DFT results

Compound & System & Method & Remark & Net s spin on the atom (in its PAW sphere) [electrons] & Net p spin on the atom (in its PAW sphere) [electrons] & Net d spin on the atom (in its PAW sphere) [electrons] \\
\hline
amorphous InGaZnO4 (cooled at 270 K/ps) & Zn atom (neighbours O at 1.92, 1.92, 1.95 and 2.11 Å; H at 1.70 Å; nearest metal Ga at 2.74 Å; 1.7 Å from the defect) at interstitial H (charge 0; as H on metal; nearest metals Zn at 1.7 Å, Ga at 2.4 Å, Zn at 2.5 Å, Ga at 2.8 Å and In at 3.0 Å) & r2SCAN & a learned potential made the glass; the structure isn't a minimum in HSE06; this form is never the stable one in HSE06 & -0.011 & 0.000 & 0.086 \\